DFT results

| formula | symmetry | case | functional | mean outward shift of the defect site's first shell of neighbours [Å] | largest shift of a host atom [Å] |
|---|---|---|---|---|---|
| CaSb$_{3}$ (calcium antimonide) | C2/m | neutral antisite calcium on the antimony sublattice (Ca$_\text{Sb}$) (3-fold site), simulation box of 32 atoms | r2SCAN | -0.022 | 0.774 |